{"formula": "In3Ta2HfTi6", "sg": "Cmmm", "xc": "PET-OMat-S (machine-learned potential)", "minimum optical phonon frequency ω_min at the Γ point (imaginary modes negative) [cm-1]": 43.27}
{"formula": "TlAlSc2", "sg": "Fm-3m", "xc": "r2SCAN", "minimum optical phonon frequency ω_min at the Γ point (imaginary modes negative) [cm-1]": 138.2}